Simulation summary

third intermediate in the aqueous cleavage of the Si-O bond of Si(NHSiH3)(OSiH3)(OH)-OSiH3 (a cluster model of silicon oxynitride) by acid hydrolysis with H3O⁺, 3 further explicit waters, etchant at 1 mol/L, associative path; at this point: adduct | ωB97M-V/SMD//B3LYP-D4 | Si-O WBO (bond to leaving group): 0.39 | central Si atomic charge (IAO): 1.85 e | IAO charge on the leaving O: -0.84 e
aluminum self-interstitial diffusing along the symmetrical Σ3 (111)[1-10] tilt boundary in CsCl-structured NiAl | RPBE (remark: not checked against measurements; the defect's lowest form includes an antisite, and might come apart) | [1-10] migration barrier: 1.29 eV | [11-2] migration barrier: 1.29 eV | excess migration barrier over bulk for the easiest direction: 1.00 eV | migration barrier in the easiest direction minus the bulk's, plus the segregation energy: -2.82 eV
Pd5As (C2/m), r2SCAN structure, axes a < b < c | r2SCAN + Boltzmann transport with a constant mean free path (remark: this method missed its lab check; the bands' parts of the mean Hall coefficient nearly cancel, so unequal scattering could change even its sign) | orientationally averaged weak-field ordinary Hall coefficient at 295 K: -0.607 ×10⁻¹⁰ m³/C
gaseous Ru(iPrCp)2, name: bis(isopropylcyclopentadienyl)ruthenium | ωB97X-D3(BJ) | centre-to-ligand Ru–C distance: 2.166 Å | iPrCp-Ru-iPrCp angle: 180 degrees